Simulation summary

r2SCAN+rVV10 gives a metal-ferroelectric-metal stack of (111)-oriented Pca2_1 Hf0.5Zr0.5O2 and Pt(111) electrodes at zero bias (6 cation planes thick, ordered alloy, fcc Pt strained to fit the film, abrupt single-domain model, polarization counted from cubic fluorite, with W in place of all the outermost cations and 1 O added for each outermost cation at its top interface, polarized toward the top interface, at the interface that the polarization points toward) (remark: not checked against measurements; an electrode reconstructed; the film became distorted at an interface; the film reconstructed here) an out-of-plane separation Δz between the film's outermost cations and the electrode's terminating plane of 3.69 Å, a buckling of the first electrode layer of 0.11 Å, a total Bader charge in the interface-side half of the electrode slab of 2.30 e/nm², a mean QTAIM charge of the outermost O atoms in the film of -0.90 e and a signed distance from the film's outermost cation plane to its outermost oxygen atom (outward positive) of 1.74 Å. r2SCAN+rVV10 gives an orthorhombic (Pca2_1) Hf0.5Zr0.5O2(001) ferroelectric capacitor with N-terminated TiN(111) electrodes at zero bias (8 cation planes thick, ordered alloy, rock-salt TiN strained to fit the film, abrupt single-domain model, polarization counted from cubic fluorite, with 1/2 O added for each outermost cation at its top interface, polarized away from the top interface, at the interface that the polarization points toward) (remark: not checked against measurements; an electrode reconstructed; the film reconstructed here) an out-of-plane separation Δz between the film's outermost cations and the electrode's terminating plane of 2.17 Å, a buckling of the first electrode layer of 0.15 Å, a total Bader charge in the interface-side half of the electrode slab of -2.33 e/nm², a mean QTAIM charge of the outermost O atoms in the film of -1.26 e and a signed distance from the film's outermost cation plane to its outermost oxygen atom (outward positive) of 0.56 Å. r2SCAN+rVV10 gives a shorted capacitor of tetragonal (P4mm) PbZr0.5Ti0.5O3 (001) between Ni(001) electrodes (16 cation planes thick, ending in (Zr,Ti)O2 below and PbO above, ordered alloy, fcc Ni strained to fit the film, single domain, polarized away from the top interface, at the interface that the polarization points toward) (remark: not checked against measurements; an interface reacted) an out-of-plane separation Δz between the film's outermost cations and the electrode's terminating plane of 1.91 Å, a buckling of the first electrode layer of 0.58 Å, a total Bader charge in the interface-side half of the electrode slab of -0.19 e/nm², a mean magnetic moment in the electrode's first plane of 0.68 μB, a mean QTAIM charge of the outermost O atoms in the film of -1.26 e and a signed distance from the film's outermost cation plane to its outermost oxygen atom (outward positive) of -0.21 Å. r2SCAN+rVV10 predicts that a metal-ferroelectric-metal stack of (111)-oriented Pca2_1 Hf0.5Zr0.5O2 and Rh(111) electrodes at zero bias (6 cation planes thick, ordered alloy, fcc Rh strained to fit the film, abrupt single-domain model, polarization counted from cubic fluorite, with 1 O added for each outermost cation at its top interface, polarized toward the top interface, at the interface that the polarization points toward) (remark: not checked against measurements) has an out-of-plane separation Δz between the film's outermost cations and the electrode's terminating plane of 3.46 Å, a buckling of the first electrode layer of 0.35 Å, a total Bader charge in the interface-side half of the electrode slab of 5.90 e/nm², a mean QTAIM charge of the outermost O atoms in the film of -1.10 e and a signed distance from the film's outermost cation plane to its outermost oxygen atom (outward positive) of 2.27 Å. r2SCAN+rVV10 predicts that an orthorhombic (Pca2_1) ZrO2(001) ferroelectric capacitor with W(110) electrodes at zero bias (8 cation planes thick, bcc W strained to fit the film, abrupt single-domain model, polarization counted from cubic fluorite, with 1/2 O removed for each outermost cation at its top interface, polarized away from the top interface, at the interface that the polarization points toward) (remark: not checked against measurements) has an out-of-plane separation Δz between the film's outermost cations and the electrode's terminating plane of 2.55 Å, a buckling of the first electrode layer of 0.34 Å, a total Bader charge in the interface-side half of the electrode slab of -0.05 e/nm², a mean QTAIM charge of the outermost O atoms in the film of -1.26 e and a signed distance from the film's outermost cation plane to its outermost oxygen atom (outward positive) of 0.91 Å. r2SCAN+rVV10 predicts that a shorted capacitor of polar (Pca21) HfO2 (001) between W(110) electrodes (8 cation planes thick, bcc W strained to fit the film, abrupt single-domain model, polarization counted from cubic fluorite, with 1/2 O added for each outermost cation at its top interface, polarized toward the top interface, at the interface that the polarization points away from) (remark: not checked against measurements) has an out-of-plane separation Δz between the film's outermost cations and the electrode's terminating plane of 2.79 Å, a buckling of the first electrode layer of 0.24 Å, a total Bader charge in the interface-side half of the electrode slab of 3.22 e/nm², a mean QTAIM charge of the outermost O atoms in the film of -1.26 e and a signed distance from the film's outermost cation plane to its outermost oxygen atom (outward positive) of 1.48 Å. r2SCAN+rVV10 gives a metal–ferroelectric–metal stack (P4mm PbTiO3 (001) film, CoAl (001) electrodes with Co termination, short-circuited) (16 cation planes thick, ending in TiO2 below and PbO above, CsCl-type CoAl strained to fit the film, abrupt single-domain model, polarized away from the top interface, at the interface that the polarization points away from) (remark: not checked against measurements) an out-of-plane separation Δz between the film's outermost cations and the electrode's terminating plane of 2.36 Å, a buckling of the first electrode layer of 0.23 Å, a total Bader charge in the interface-side half of the electrode slab of 1.60 e/nm², a mean QTAIM charge of the outermost O atoms in the film of -1.17 e and a signed distance from the film's outermost cation plane to its outermost oxygen atom (outward positive) of 0.43 Å. r2SCAN+rVV10 gives FE Hf0.5Zr0.5O2(001) (Pca2_1) between Si-terminated CoSi2(001) plates with no voltage across them (8 cation planes thick, ordered alloy, fluorite-type CoSi2 strained to fit the film, abrupt single-domain model, polarization counted from cubic fluorite, with 1/2 O removed and 1/2 N added for each outermost cation at its top interface, polarized toward the top interface, at the interface that the polarization points toward) (remark: not checked against measurements; the electrode is strained by up to 5.1%) an out-of-plane separation Δz between the film's outermost cations and the electrode's terminating plane of 2.36 Å, a buckling of the first electrode layer of 0.06 Å, a total Bader charge in the interface-side half of the electrode slab of 2.65 e/nm², a mean QTAIM charge of the outermost N atoms in the film of -1.84 e, a mean QTAIM charge of the outermost O atoms in the film of -1.50 e and a signed distance from the film's outermost cation plane to its outermost nitrogen atom (outward positive) of 0.62 Å.